Calculated properties

HSE06 on r2SCAN geometries gives a Ga atom (bonded to 5 O; 2.55 Å from the defect) at interstitial H (charge +1; as a hydroxyl; nearest metals Zn at 2.5 Å, Zn at 2.5 Å, Ga at 2.5 Å, In at 2.7 Å and In at 3.2 Å) in amorphous oxide with a metal composition of In:Ga:Zn = 2:1:2 (remark: such values missed their lab check; a learned potential made the glass) a gallium-71 quadrupolar coupling C_Q of 23.7 MHz.
r2SCAN+rVV10 gives an isolated Sn adatom on Pd(100) (remark: this method missed its lab check on barriers; the slab's magnetism may be an artefact) a ΔE_hop, easy direction of 0.921 eV and an activation energy for adatom exchange with a surface atom of 0.884 eV.
RPBE//r2SCAN+rVV10 predicts that the reaction Ga* + F* + C2H6(g) → Ga(C2H5)* + HF(g) at a top Ga atom (originally bonded to 6 F) on GaF3(01-12) at its sixfold site (2.01 nm² cell) (remark: not checked against measurements; a state may be metastable) has a ligand-uptake reaction energy of 0.98 eV.
RPBE on r2SCAN geometries gives an Ta atom occupying an Ru site in amorphous Ru₇₀Ta₃₀ (avg. over sites) (remark: the same calculation in r2SCAN missed its lab check; a learned potential made the glass; only 1 site gave a value; sites were chosen for an easy hop of the host's atom) an activation energy offset from ruthenium self-diffusion by vacancy hopping (migration energy difference minus vacancy binding energy) of -0.35 eV.
LC-ωPBE-D3(BJ)/SMD//B3LYP-D4 gives Si-O hydrolysis of SiF₃-OHf(OH)₃ (Hf silicate cluster) aided by H₃PO₄(aq) (3 additional explicit H₂O, etchant at 1 mol L⁻¹, associative reaction path) (remark: this method missed its lab check; the change with temperature is unreliable; the metal has fewer neighbors than in many solids, so may react far more easily than its film; the metal may hold too few waters; forms with a further bridge, which can be much lower, were left out) a log10 of the per-bond transition state theory rate in s⁻¹ at 80 °C in 1 M etchant of 4.8 and a log10 of the per-bond transition state theory rate in s⁻¹ at 160 °C in 1 M etchant of 6.0.
binary-encounter-Bethe (BEB) theory on G0W0 levels//ωB97X-D3(BJ) gives gaseous SiClI3 (name: chlorotriiodosilane) (remark: not checked against measurements) a total electron-impact ionization cross section Q_ion(70 eV) of 22.2 Å², a total electron-impact ionization cross section Q_ion(100 eV) of 20.3 Å², a total electron-impact ionization cross section Q_ion(200 eV) of 14.8 Å², a total electron-impact ionization cross section Q_ion(500 eV) of 8.09 Å² and a total electron-impact ionization cross section Q_ion(1000 eV) of 4.76 Å².
DFT (PBEsol) predicts that h-BN-like AlN with 6.25% Si and 2.08% compensating vacancies on the cation sublattice, constrained to be planar (in-plane cell vectors of the wurtzite phase's (0001) plane scaled by +2% biaxial strain, one special quasi-random Al₄₄Si₃N₄₈ cell) (remark: the same calculation in HSE06 missed its lab check) has a calculated electronic band gap (counting any defect levels) of 3.18 eV.
r2SCAN+rVV10 predicts that O₂ on graphite(0001) (molecular adsorption, coverage 0.77 nm⁻²) has a net Bader charge of the adsorbate of -0.02 e, a work function change upon adsorption of 0.07 eV and a size of the Hirshfeld-partitioned spin moment on the adsorbed species of 1.98 Bohr magnetons.
r2SCAN+rVV10 gives the band of the C-C stretch of CH3 bonded to C (mixed with the rock of CH3 bonded to C; the higher in wavenumber of 2 such; 3 modes per cell) at the reacting site after the step Si-H* + Hf(NEtMe)4 → Si-Hf(NEtMe)3* + HNEtMe on H-terminated Si(111) (one H per surface Si atom) (A_cell = 1.2 nm²) (remark: not checked against measurements; the product may have lower forms) an absolute IR intensity A per cell (E-field perpendicular to the surface) of 0.4 km/mol.
G0W0@ωB97X-D3(BJ)//ωB97X-D3(BJ) gives gaseous ReF4 (name: rhenium tetrafluoride) (remark: not checked against measurements) a vertical ionization energy from occupied level 13 (counted from the HOMO, degenerate levels as one) of 36.7 eV and a vertical ionization energy from occupied level 14 (counted from the HOMO, degenerate levels as one) of 37.4 eV.
DFT (r2SCAN) predicts that Ta_Hf-La_Hf in monoclinic hafnium oxide in P2₁/c (charge state 0) (remark: such values missed their lab check) has an initial-state ΔBE(O 1s) vs. defect-free crystal (single atom at r = 3.1 Å from defect center) of -0.07 eV, an initial-state ΔBE(O 1s) vs. defect-free crystal (single atom at r = 3.3 Å from defect center) of -0.21 eV, an initial-state ΔBE(O 1s) vs. defect-free crystal (single atom at r = 3.4 Å from defect center) of 0.30 eV, an initial-state ΔBE(O 1s) vs. defect-free crystal (single atom at r = 3.6 Å from defect center) of -0.22 eV, an initial-state ΔBE(O 1s) vs. defect-free crystal (single atom at r = 3.7 Å from defect center) of 0.36 eV and an initial-state ΔBE(O 1s) vs. defect-free crystal (single atom at r = 4.0 Å from defect center) of -0.27 eV.
harmonic transition-state theory on optB88-vdW//rev-vdW-DF2 gives the elementary step SiH₃CH₃* → SiH₂CH₃* + H* on the Si termination of NbSi₂(101̄2) at 6.5 nm⁻² Br precoverage (lateral cell area: 1.53 nm²) (remark: the same calculation in rev-vdW-DF2 missed its lab check on clean surfaces' barriers; the surface itself rearranges; an adsorbed state may be short-lived) a log10(k_1/s⁻¹), forward step, T = 200 °C of 2.6, a log10(k_1/s⁻¹), forward step, T = 300 °C of 4.1 and a log10(k_1/s⁻¹), forward step, T = 400 °C of 5.1.